First-principles data

## trigonal CdZn₂Mg₃S₃Se₃ in P31m, no. 157
PBE results
remark: doubtful: it includes the strain energy of another functional's geometry
enthalpy of mixing ΔH_mix from the P3m1 end members MgCdSSe and MgZnSSe: -4.707 meV/atom

## trigonal Cd₂ZnMg₃S₃Se₃ in P31m, no. 157
PBEsol+D3(BJ) results
remark: doubtful: it includes the strain energy of another functional's geometry
enthalpy of mixing ΔH_mix from the P3m1 end members MgCdSSe and MgZnSSe: -4.821 meV/atom